First-principles data

Formula & Symmetry & Functional & Remark & Theoretical fundamental gap including spin–orbit effects [eV] \\
\hline
cubic Tb$_{3}$Os$_{4}$Ge$_{13}$ & Pm-3n & DFT-r2SCAN & 4f levels left out & 0.00 \\
tetragonal Y$_{2}$IrAl$_{8}$ & P4/mmm & DFT-r2SCAN & - & 0.00 \\